First-principles data

| formula | space group | observed | theory | remark | heat of formation [eV/atom] |
|---|---|---|---|---|---|
| tetragonal Si<sub>3</sub>Ge<sub>2</sub>Sn | #119 | - | PET-MAD-S 1.6 (machine-learned potential) | - | 0.06 |
| Pt7Pd | Fm-3m | - | DFT (r2SCAN) | - | -0.01 |
| monoclinic Ge<sub>7</sub>C | #6 | - | SCAN | doubtful: it includes the strain energy of another functional's geometry | 0.31 |
| orthorhombic ordered Cd<sub>0.25</sub>Hg<sub>0.75</sub>Te | #38 | - | DFT (r2SCAN) | - | -0.24 |
| TaPdGe | P-6m2 | - | DFT (PBEsol) | - | -0.37 |
| ScGeNO2 | Imma | - | BEEF-vdW | - | -1.63 |
| rhombohedral Ga<sub>3</sub>Al<sub>2</sub>N<sub>2</sub>As<sub>3</sub> | #160 | - | DFT (PBEsol) | - | -0.18 |
| Cu2ThBr6 | P-31m | - | r²SCAN+D3(BJ) | - | -1.35 |
| tetragonal TiPtNi<sub>2</sub> | #123 | - | hybrid DFT (HSE06) | - | -0.66 |
| tetragonal SrCuAsF | #129 | - | vdW-DF2 | - | -1.90 |
| tetragonal LaCo<sub>2</sub>Ga<sub>2</sub>B | #123 | - | DFT (r2SCAN) | - | -0.44 |
| cubic Au<sub>7</sub>Si | #225 | - | WC | - | 0.07 |
| Sr3Ga2As4 | C2/c | - | DFT (PBEsol) | - | -0.87 |
| orthorhombic Ba<sub>2</sub>Cd<sub>2</sub>Au<sub>4</sub>ZnAg | #21 | - | hybrid DFT (HSE06) | - | -0.47 |
| GeSnO3 | R-3c | - | MACE-MPA-0 (machine-learned potential) | - | -1.32 |
| CaCu2In | Fm-3m | - | DFT (r2SCAN) | - | -0.14 |
| rhombohedral CdSn<sub>4</sub>S<sub>2</sub>Se<sub>3</sub> | #160 | - | DFT (LDA) | doubtful: it includes the strain energy of another functional's geometry | -0.26 |
| tetragonal LiYSe<sub>2</sub> | #123 | - | hybrid DFT (HSE06) | - | -1.84 |
| hexagonal YAgAl | #187 | - | PET-OMAD-S (machine-learned potential) | - | -0.44 |
| tetragonal CdAu<sub>2</sub>Al | #123 | - | DFT (r2SCAN) | - | -0.20 |
| monoclinic Cu<sub>2</sub>CdGeTeSSe<sub>2</sub> | #8 | - | PET-MAD-S 1.6 (machine-learned potential) | - | -0.39 |
| tetragonal AlAsO<sub>4</sub> | #82 | AlAsO4 (P3121): formation enthalpy -1431.1 kJ/mol, or -2.4721 eV/atom (298.15 K) | DFT (r2SCAN) | - | -2.20 |
| tetragonal Sc<sub>2</sub>TaNbGe<sub>2</sub> | #115 | - | MACE-MPA-0 (machine-learned potential) | - | -0.62 |
| tetragonal Ca<sub>3</sub>BN<sub>3</sub> | #123 | - | r²SCAN+SOC | - | -1.27 |